Simulation summary

crystal	space group	theory	volume [Å³/atom]
Sc2Br4ICl	Cm	PET-OMat-S+D3(BJ) (machine-learned potential)	31.0